DFT results

Q: What does r²SCAN give for Fe2CoRh9 in P4/mmm?
A: The resistivity times mean free path along worst axis is 17.0 ×10⁻¹⁶ Ω m².

Task: estimate the r2SCAN+U+rVV10 shifted to the HSE06 gap result for RbFeInCl6 in C2.
Answer: onset of direct absorption at 1 per μm 3.56 eV, theoretical onset above band gap 0.06 eV, onset of direct absorption at 10 per μm 5.30 eV, direct absorption at 589 nm 0.00 per μm and efficiency of an ideal solar cell 0.5 μm thick by direct absorption 0.6 %

Task: estimate the r²SCAN result for Y6C2Se3S in C2/m.
Answer: permittivity at 633 nm (ε1) 6.5 and permittivity at 633 nm (ε2) 4.4

Task: estimate the r²SCAN result for cadmium oxide in I4/mcm.
Answer: energy above hull 110 meV/atom, cohesive energy 3.10 eV/atom and density 6.21 g/cm³
Experimentally, CdO (rock-salt, Fm-3m) has a density of 8.2 g/cm³. Experimentally, CdO (rocksalt, Fm-3m) has a cohesive energy of 3.2 eV per atom.